Computed values

hafnon (hafnium silicate), (110) surface plane, slab thickness = 7.0 Å | DFT-PBE | VBM depth below vacuum: 7.84 eV
orthorhombic MoCo$_2$B$_4$ (Immm), (001) surface plane, slab thickness = 6.2 Å | DFT-PBEsol | electronic density of states near the Fermi level (within about 0.2 eV): 0.617 states/eV per atom
orthorhombic ZrTi$_2$TaSi$_8$ (Pmm2) | MACE-MPA-0 (machine-learned potential) | Hill shear modulus: 105.1 GPa | Young's modulus (Voigt–Reuss–Hill average): 256.5 GPa | ν$_{VRH}$: 0.220
wurtzite gallium nitride, substitutional Si impurity at the Ga site ($\mathrm{Si_{Ga}}$), 5.56% Si doping | DFT-PBEsol | lattice parameter along the a axis: 3.180 Å | cell length c: 5.194 Å | average distance from the impurity site to the 4 nearest atoms: 1.787 Å | relative change in volume per atom: -0.023 %
B31 nickel monosilicide, (100) surface plane, slab thickness = 10.2 Å | RPBE | work function: 4.61 eV; vs experiment: NiSi (Pnma): work function = 4.84 eV
anti-Ruddlesden–Popper Ca$_4$As$_2$O (I4/mmm), substitutional Sn impurity at the As site ($\mathrm{Sn_{As}}$), 10% Sn doping | vdW-DF-C09 (remark: doubtful: the moment doesn't fit the electron count, so bands are partly filled on this k-mesh) | total spin magnetic moment of the cell: 0.778 μ_B | largest atomic spin magnetic moment: 0.293 μ_B
rhombohedral Ca$_2$SeTe (R$\bar{3}$m), (11$\bar{2}$0) surface plane, slab thickness = 6.5 Å | DFT-PBE | VBM depth below vacuum: 4.04 eV
orthorhombic Ba$_2$SrCaTi$_4$O$_{12}$ (Imm2) | DFT (LDA) | electron band mass: 0.58 mₑ
MoW2Sn6 (C222) | DFT-PBE | Hill shear modulus: 68.41 GPa | Young's modulus (Voigt–Reuss–Hill average): 174.3 GPa | frequency of the highest optical mode at Γ in the computed cell: 205.2 cm-1 | mixing enthalpy with respect to P6222 MoSn$_2$ and P6222 WSn$_2$: -2.833 meV/atom | ν$_{VRH}$: 0.274 | longitudinal sound speed in the polycrystalline material: 4.489 km/s
rhombohedral copper chromium disulfide (CuCrS$_2$) (R3m), (11$\bar{2}$0) surface plane, slab thickness = 5.2 Å | DFT-PBEsol | work function: 4.98 eV
orthorhombic Ta$_2$GaAl (Pmmm), (110) surface plane, slab thickness = 4.6 Å | DFT-PBEsol | work function: 4.92 eV
orthorhombic PdAuSn$_8$ (C222), (010) surface plane, slab thickness = 17.7 Å | DFT-PBE | surface energy γ: 0.33 J/m2
orthorhombic MnFe$_2$Pt$_2$Ni$_7$ (Pmm2) | MACE-MPA-0 (machine-learned potential) | E$_{form}$: -0.17 eV atom⁻¹
SnGe6Si3 (R3m), Bi substituting for Ge (site 3 of 6), 1 in 18 | GFN1-xTB (tight binding) | electronic density of states near the Fermi level (within about 0.4 eV): 0.169 states/eV per atom
hexagonal InGaS$_2$ (P6$_3$mc), ultrathin sheet, 1 monolayer | DFT (LDA) | calculated E$_g$^dir: 1.941 eV
trigonal InGaAsSb (P3m1), (11$\bar{2}$0) surface plane, slab thickness = 4.3 Å | DFT-PBEsol | VBM depth below vacuum: 5.22 eV